Computed values

crystal	symmetry	system	functional	E_sol(Cu) [eV]	enthalpy of dissolution per Cu atom at saturation [eV]	change in crystal volume on incorporating a single copper impurity [Å^3]	heat of solution at saturation minus that from the element [eV]
Hf5MoN6	C2/m	dilute Cu solute	PBEsol	0.48	0.48	-0.9	0.00
monoclinic Hf6ScN	C2/c, monoclinic	Cu in dilute solid solution	r2SCAN	0.88	1.38	-9.9	0.50
monoclinic Hf5ScN4	C2/m, monoclinic	Cu in dilute solid solution	r2SCAN	2.25	2.79	13.2	0.54
hexagonal Ru3Mo	P63/mmc, hexagonal	Cu in dilute solid solution	r2SCAN	0.34	0.34	-1.6	0.00